| crystal | case | method | remark | initial-state chemical shift of the O 1s binding energy from its mean in the defect-free film [eV] | ΔE_B(O 1s, initial state) with respect to the same site in the defect-free cell [eV] |
|---|---|---|---|---|---|
| amorphous InGaZnO4 (cooled at 270 K/ps) | O atom (bonded to 2 In and 1 Ga; 3.09 Å from the defect) at an O vacancy holding one H (charge -1; as H on metal; the missing O was bonded to 2 In and 1 Zn; nearest metals In at 1.9 Å, In at 2.0 Å, In at 2.6 Å, Ga at 3.2 Å and Ga at 3.3 Å) | DFT-r2SCAN | not checked against measurements; a learned potential made the glass; metals trap two of the electrons, and in HSE06 such forms are almost never as stable as charge +1; includes a lasting rearrangement of the glass; without the cell's charged background, about 0.2 eV higher per unit of positive charge; with the core hole its sign may differ | -0.01 | 0.17 |